First-principles data

Calculations on MnCoRh6 in P4/mmm with DFT-r2SCAN yield a ΔE_f of -0.10 eV per atom.
Calculations on Ca2Pd2As in Immm with DFT-r2SCAN yield a ΔE_f of -0.91 eV per atom.
With DFT-r2SCAN, we obtain for K2RhN2 in P-3m1 a ΔE_f of -0.16 eV per atom.
With DFT-r2SCAN, we obtain for BaCa₂V₂O₈ in R3̄m a ΔE_f of -3.08 eV per atom.
Calculations on RbScAu2Sb2 in P-3m1 with r²SCAN+rVV10 yield a ΔE_f of -0.66 eV per atom.
Calculations on C8H2O4Br4 in C2/m with r²SCAN+rVV10 yield a ΔE_f of -0.33 eV per atom.
With r²SCAN+rVV10, we obtain for Y₄Te₃Se₄ in C2/m a ΔE_f of -1.83 eV per atom.
Calculations on BaSn2Bi2 in I4/mmm with r²SCAN+rVV10 yield a ΔE_f of -0.40 eV per atom.
Calculations on RbAgPaTe₃ in Cmcm with r²SCAN+rVV10 yield a ΔE_f of -0.99 eV per atom.
Calculations on Cs₂LaPuSe₄ in P2/m with r²SCAN+rVV10 yield a ΔE_f of -1.96 eV per atom.
Calculations on Ti8Sn4ON3 in P-3m1 with DFT-r2SCAN yield a ΔE_f of -1.22 eV per atom.
With DFT-r2SCAN, we obtain for Y3MgRh3Zn2 in Amm2 a ΔE_f of -0.71 eV per atom.
Calculations on LaYAg₂As₄ in P4mm with DFT-r2SCAN yield a ΔE_f of -0.89 eV per atom.
Calculations on Ti₂ON₂ in P1 with DFT-r2SCAN yield a ΔE_f of -2.13 eV per atom.
With DFT-r2SCAN, we obtain for SrIn₂Sn in P2₁/m a ΔE_f of -0.41 eV per atom.
Calculations on ordered Ba₀.₅Sr₀.₅Cu₂ in Immm with DFT-r2SCAN yield a ΔE_f of -0.01 eV per atom.